Calculated properties

HISS predicts that N-on-O substitutional defect near the amorphous Al2O3/amorphous InGaZnO4 heterointerface (5.2 Å from interface 2 in a-Al2O3, coordinated by 3 Al) (remark: one site in one model; a nearby site is lower; a lower state of another sort isn't counted; includes a wider rearrangement of the stack; not converged with the cell's size; an unsure charge correction; the same calculation in HSE06 missed its lab check) has a (+5/+4) charge transition level above the VBM of amorphous InGaZnO4 of 1.73 eV and a (+4/0) charge transition level above the VBM of amorphous InGaZnO4 of 2.80 eV. HSE06 on r2SCAN geometries gives an O atom (bonded to 2 In and 1 Ga; 2.77 Å from the defect) at an O vacancy (charge 0; the missing O was bonded to 2 In and 2 Ga; nearest metals Ga at 1.3 Å, In at 1.9 Å, In at 2.2 Å, Ga at 2.6 Å and Ga at 3.6 Å) in amorphous In-Ga mixed oxide with a molar In-to-Ga ratio of 1:1 (remark: such values missed their lab check; a learned potential made the glass) a ¹⁷O quadrupole coupling constant (C_Q) of 4.49 MHz. rev-vdW-DF2 gives the reaction SiCl4* → SiCl3* + Cl* on Si-terminated PtSi(011) (axes b < a < c) precovered with 3.8 PF3 per nm² (surface cell area 1.58 nm²) (remark: this method missed its lab check on clean surfaces' barriers; the layer has a lower arrangement that the search missed; the barrier may be too high, as the path starts above the reactants' lowest state; the surface itself rearranges; the layer rearranges into a higher form than its reference, and a lower one may exist) a forward activation barrier from the adsorbed reactant of 1.22 eV and a TS energy vs. gas-phase reactant of 0.86 eV. r²SCAN predicts that Al substituting for Ga neighboring a native O interstitial in β-Ga2O3 (charge +1, at a 6-fold site of Ga and a 3-fold site of O, C1 symmetry, atom: the defect's Al, with 6 O as neighbours) has an Einstein frequency along the stiffest axis (all other atoms fixed) of 497 cm-1, a second-highest vibrational wavenumber from the single-atom partial Hessian (all other atoms frozen) of 423 cm-1 and a lowest vibrational wavenumber from the single-atom partial Hessian (all other atoms frozen) of 410 cm-1. r2SCAN+rVV10 on r2SCAN geometries predicts that an extra Ga atom in amorphous LaAlO3 (mean over cells' lowest sites) (remark: not checked against measurements; a learned potential made the glass; charge or spin leaves the guest in some cells) has a transition level ε(1+/0) measured from the VBM of 3.59 eV. PBEsol ΔSCF on r2SCAN+rVV10 geometries predicts that an O atom (in CHO2; bonded to C, and to In of the surface; one of 2 alike) of reacted HCOOH (split into CHO2 (on In) and H (on O)) on clean bixbyite In2O3(111) surface (adsorbed at a surface density of 0.56 × 10¹⁴ per cm²) (remark: other products may be lower) has an EB(O 1s) (adsorbate-free surface E_vac = 0, calibrated to one experimental line) of 537.31 eV and an O 1s binding energy shift relative to the substrate peak of 2.20 eV. HISS predicts that an As dangling bond backed by one As atom, one Ga atom and one In atom near the Al2O3 interface with the As-terminated (001) face of In0.5Ga0.5As (1.4 Å into the In0.5Ga0.5As from interface 2, the lower As-terminated (001) face of In0.5Ga0.5As against Al2O3, total charge 0, reaction: among the atoms of As-H + HCl, a step that breaks As-H, As-H and Ga-As and forms As-As and H-H) (remark: one path at one site in one model; a more direct path may be much lower; not checked against measurements) has an energy of the activated complex (ref. charge-neutral passivated site alone and free HCl) of 1.49 eV. LAK on r2SCAN geometries gives an O atom (bonded to 1 In and 2 Ga; 3.82 Å from the defect) at interstitial H (charge +1; as a hydroxyl; nearest metals Ga at 2.5 Å, Ga at 2.5 Å, Zn at 2.6 Å, In at 2.7 Å and In at 2.7 Å) in In-Ga-Zn oxide (amorphous, 2:1:2 metal atomic ratio) (remark: such values missed their lab check; a learned potential made the glass; includes a lasting rearrangement of the glass) a ¹⁷O quadrupole coupling constant (C_Q) of 4.88 MHz. PBEsol at r2SCAN's lattice gives P on C's site next to a vacancy of C in 4H-SiC in P63mc (4H polytype, charge -1, C1 symmetry) (remark: the structure may be metastable in r2SCAN) a mean P–Si distance (defect P to 3 Si neighbours) of 2.164 Å. r²SCAN gives a missing O atom neighboring H in an interstitial position in ZrSiO4 in No. 141 (C1 geometry, q = -3) a length of the defect's H-Si bond of 1.769 Å and a total magnetic moment (spin contribution) of 0 μB. r2SCAN+rVV10 predicts that the reaction O-H* + WF6 → O-WF5* + HF (first ligand exchange) on hydroxylated rutile SnO2(110) with 4.7 on-top OH and 4.7 bridging OH per square nanometre (1.29 nm² surface cell) (remark: other bonds change too; sensitive to the slab's thickness) has a zero-point vibrational energy (ZPVE) correction to the adsorption energy of the reactant before it reacts of 0.09 eV. HSE gives an O vacancy near the o-HfO2(100)/a-Al2O3 interface (1.9 Å from interface 2 in a-Al2O3, coordinated by 3 Al) (remark: one site in one model) a total spin magnetization in charge state 0 of 0.00 μB and a closest Al–Al distance across the vacancy at charge 0 of 2.75 Å. RPBE//rev-vdW-DF2 predicts that the elementary step Si3H8* → SiH3SiHSiH3* + H* on the Si termination of NbSi2(10-12) at 9.1 nm⁻² Cl precoverage (surface cell area 1.53 nm²) (remark: the surface itself rearranges; the layer rearranges into a lower form than its reference; the layer rearranges into a higher form than its reference, and a lower one may exist; the layer has a lower arrangement that the search missed; the barrier may be too high, as the path starts above the reactants' lowest state; the search may have missed a lower arrangement of the layer; may include a further rebuilding of the surface) has an activation energy of the reverse reaction from the separately adsorbed products of 1.98 eV. HSE06 ΔSCF on r2SCAN+rVV10 geometries predicts that a Hf atom (bonded to 4 Cl, and to 2 O of the surface) of intact adsorbed HfCl4 on (0001) face of alpha-phase Al2O3, hydroxylated to 5.1 terminally bound and 5.1 bridge-bonded OH per nm² (adsorbed at a surface density of 0.73 × 10¹⁴ per cm²) (remark: its lab check passed, but had no case like this; its calibration, in a metal, may not carry over; a bond of the surface opens; less sure for a transition metal in a compound) has an EB(Hf 4f7/2) (adsorbate-free surface E_vac = 0, calibrated to one experimental line) of 23.67 eV. HSE06 on r2SCAN geometries predicts that a Ga atom (with a share of the trapped electrons; neighbours O at 1.85, 1.97, 2.06 and 2.27 Å; nearest metal Zn at 2.74 Å; 1.43 Å from the defect) at an O vacancy (charge 0; the missing O was bonded to 2 In and 1 Ga; nearest metals Ga at 1.4 Å, In at 2.0 Å, In at 2.0 Å, Ga at 3.1 Å and Zn at 3.1 Å) in amorphous InGaZnO4 of low density (4.75 g/cm³) (remark: such values missed their lab check; a learned potential made the glass) has a gallium-71 quadrupolar coupling C_Q of -20.4 MHz and a quadrupolar asymmetry parameter ηQ of 0.63. LAK on r2SCAN geometries predicts that an In atom (bonded to 6 O at 2.07 to 2.40 Å) in In-Ga-Zn oxide (amorphous, 3:1:1 metal atomic ratio) (non-defective cell, melt-quench realization 8) (remark: such values missed their lab check, which had only other elements; a learned potential made the glass) has a ¹¹⁵In NQCC (C_Q) of 129 MHz. optB88-vdW on rev-vdW-DF2 geometries gives an ordered monolayer of the thiol C7H8S (R-SH → RS* + ½ H2, R = benzyl) on bare Ir(111) (3.93 molecules per nm², 2 per cell) (remark: this kind of calculation missed its lab check; such changes were mostly too negative; noisy by about 0.05 eV) a ΔWF upon coating of -1.86 eV. ωB97X-D3(BJ) predicts that the metathesis reaction MoH(O)2F + SiH4 → MoH2(O)2 + SiH3F in the gas phase has a reaction entropy ΔSr (298 K, 1 bar) of 6.2 J/(mol K) and a zero-point vibrational energy contribution to the heat of reaction of 1.7 kJ mol⁻¹. DD-PBE0 on HSE06 geometries gives Si substituting for P in zincblende GaP in No. 216 (charge 0, spin 1/2, about Cs symmetry, nucleus: P with 4 Ga at 2.36 to 2.37 Å, 3.88 Å from the atom with the most spin, mean of 2 alike) (remark: probably depends on the cell's size; sensitive to the k-mesh; the isotropic part lacks core polarization) a ³¹P isotropic hyperfine interaction a_iso of 13.8 MHz and a ³¹P dipolar HFC A_dip (A∥ = A_iso + 2A_dip) of 18.8 MHz. HISS + transition-state theory with a kT/h prefactor predicts that an O vacancy near the nitrided SiO2/4H-SiC interface (polar faces) (0.4 Å into the amorphous SiO2 from interface 1, the Si face, (0001), of 4H-SiC against nitrided SiO2, total charge +1, reaction: Si-H-Si → Si-Si + H on a nearby anion) (remark: one path at one site in one model; not checked against measurements) has an order of magnitude, log10(k/s⁻¹), of the forward rate with zero-point vibrational energy correction at 125 °C of -12.0, an order of magnitude, log10(k/s⁻¹), of the forward rate with zero-point vibrational energy correction at 400 °C of -1.6, a log10 kr (s⁻¹, ZPE-corrected, T = 125 °C) of -2.7 and a log10 kr (s⁻¹, ZPE-corrected, T = 400 °C) of 3.9. HSE06 on r2SCAN geometries predicts that an O atom (bonded to 1 Ga and 3 Zn; 3.41 Å from the defect) at an O vacancy (charge 0; the missing O was bonded to 2 Ga and 1 Zn; nearest metals Ga at 1.6 Å, Ga at 1.8 Å, Zn at 2.5 Å, Zn at 3.0 Å and Zn at 3.4 Å) in amorphous Ga-Zn mixed oxide with a molar Ga-to-Zn ratio of 1:5 (remark: such values missed their lab check; a learned potential made the glass) has a ¹⁷O quadrupole coupling constant (C_Q) of 2.94 MHz. r2SCAN ΔSCF on r2SCAN+rVV10 geometries gives a surface O atom (bonded to H and 2 Hf; accepting an H bond from O, donating an H bond to O; 0.2 Å below the adsorbate-free surface's top heavy atom) beside reacted HCOOH (split into CHO2 (on Hf) and H (on O)) on hydroxylated m-HfO2(001) at a bridging OH coverage of 7.6 nm⁻² (adsorbed at a surface density of 0.95 × 10¹⁴ per cm²) (remark: its lab check passed, but had no case like this; other products may be lower) an EB(O 1s) (adsorbate-free surface E_vac = 0, calibrated to one experimental line) of 536.51 eV, an O 1s binding energy shift relative to the substrate peak of 1.20 eV, an O 1s initial-state shift vs. the substrate line of 0.40 eV and a final-state relaxation term in BE(O 1s) − BE(substrate O 1s) of 0.80 eV. LAK on r2SCAN geometries gives an O atom (bonded to 2 Ga and 1 Zn; to 1 Ga and 2 Zn without the defect; 2.78 Å from the defect) at an O vacancy with one H 2.2 Å away (charge -1; as H on metal; the missing O was bonded to 1 Ga and 2 Zn; the metals nearest to the vacant site are In at 1.6 Å, In at 1.8 Å, Ga at 2.5 Å, Zn at 2.6 Å and Zn at 3.2 Å) in In-Ga-Zn oxide (amorphous, 2:1:3 metal atomic ratio) (remark: such values missed their lab check; a learned potential made the glass; the structure isn't a minimum in HSE06; metals trap two of the electrons, and in HSE06 such forms are almost never as stable as charge +1; includes a lasting rearrangement of the glass) a ¹⁷O quadrupole coupling constant (C_Q) of 4.96 MHz. ωB97X-D3(BJ) gives the oxidative addition reaction Ni(CO)3 + N2H4 → Ni(NH2)2(CO)3 in the gas phase a Hirshfeld partial charge on the Ni atom of the first reactant of -0.04 e, a length of the reacting N–N bond in the second reactant of 1.42 Å, a N-N Mayer bond order (reacting bond, second reactant) of 1.08 and a q_Hirshfeld(N) at the reaction site in reactant 2 of -0.23 e. r2SCAN+rVV10 predicts that a C atom (in C4H10AlO; bonded to H, O and 2 C) of reacted AlMe2(OiPr) (split into C4H10AlO (on Cu and O) and CH3 (on O)) on pristine Cu2O(111) (adsorbed at a surface density of 0.81 × 10¹⁴ per cm²) (remark: another termination may be more stable; the surface is metastable, as it has a lower form; includes a rearrangement of the slab; other products may be lower) has a bond length d(C-H) of 1.10 Å, a bond length d(C-O) of 1.39 Å, a smallest bond length d(C–C) of 1.52 Å, a length of the longest carbon–carbon bond of 1.54 Å and a z − z(top heavy atom of the adsorbate-free surface) of 2.5 Å. r²SCAN predicts that P substituting for Ru at the coincidence interface of RuAl(110) with Ta-terminated WC-type TaN(0001) (1 solute per 1.51 nm², 6:10 surface unit cell match, twist angle 24.7°, TaN strain 1.6% and -0.5%) (remark: not checked against measurements; an idealized interface, with no sites tried inside the TaN; a lower, rearranged form isn't counted) has a minimum segregation energy over all sites, relative to a substitutional site in bulk RuAl (negative if bound) of -0.79 eV. LAK on r2SCAN geometries gives the F-43m AlSb host with cadmium incorporated at 3.12% of the aluminum lattice positions (5.4×10²⁰ cm⁻³) (periodically arranged neutral impurities, cell dimensions from r2SCAN+rVV10 for the undoped crystal, no spin-orbit interaction) (remark: not checked against measurements) a distance of EF below the VB edge (undoped host, equal number of holes, jellium countercharge) of 0.180 eV. HSE06 on r2SCAN+rVV10 geometries gives wz-GaN:Zn,Si with 16.7% Zn and 16.7% Si as percentages of all cation sites ((0001)-oriented film at 0% epitaxial strain, biaxial, one Ga32Zn8Si8N48 special quasirandom structure, uniform switching through the hexagonal layered (h-BN-type) phase) a calculated band-gap energy (at the transition state) of 2.8 eV. HSE06-D3(BJ)//r2SCAN+rVV10 gives the etch step (*Ge)GeCl3 + Cl(g) → *Ge• + GeCl4(g) (Cl• breaking the last Ge-Ge back bond) on Ge(111), with one H on each top Ge atom (1.25 nm² cell) (remark: this method missed its lab check on barriers; a barrierless path may exist; any barrier to the etchant's arrival is left out; its electronic state is in doubt; semilocal DFT tends to lower or remove radicals' barriers; the saddle covers only a later part of the step; without the halogen atom's spin-orbit coupling) an energy of the transition state relative to the isolated reactants of -0.88 eV. PBE0-D3(BJ)/SMD//B3LYP-D4 with 12 explicit outer waters predicts that the cathodic half-reaction converting [TiCl3(H2O)3]⁺ to neutral [TiCl3(H2O)3] in aqueous media (remark: the method's mean absolute error on like measurements is 0.19 V) has a standard potential E° vs. SHE of 0.57 V. r2SCAN with semicore states gives a Zn atom (bonded to 4 O at 1.99 to 2.04 Å) (the higher in coupling of 2 such) in amorphous In-Zn oxide (In:Zn = 1:2) (defect-free, quenched sample 5) (remark: such values missed their lab check; a learned potential made the glass) a ⁶⁷Zn quadrupolar coupling constant C_Q of 18.1 MHz. RPBE on r2SCAN+rVV10 geometries gives a parallel-plate capacitor of wurtzite-type Al0.67Sc0.33N(0001) with both Mo(110) plates grounded (8 cation planes thick, ordered alloy with zigzag chains of the rarer cation, bcc Mo strained to fit the film, single domain, with 1/3 F added for each outermost cation at its top interface, at the bottom electrode) (remark: the same calculation in r2SCAN+rVV10 missed its lab check; an interface reacted; includes any change in the interface's bonding) an n-type SBH difference between polarization states (away from minus toward the electrode) of -0.36 eV.